Simulation summary

Compound  Case  Theory  Remark  net growth per cycle (GPC) of Rh at 300 °C [atoms/nm²]
thermal ALD of Rh on Rh(211) using Rh(CH2CHCH2)(CO)2 and O3  doses: 10 Pa for 2 s then 100 Pa for 10 s, with 5 s purges  a mean-field microkinetic model on RPBE//rev-vdW-DF2 (worse than guessing on published processes)  this model missed its lab check; every site acts as a step edge in the model; the precursor already loosens a ligand as it lands; the model has no sink for the precursor's carbon, so any that stays limits growth; saturation is unsure, as dense layers rebuild the surface; unlimited, CVD-like growth from an endless supply of gas, with solid C favoured  34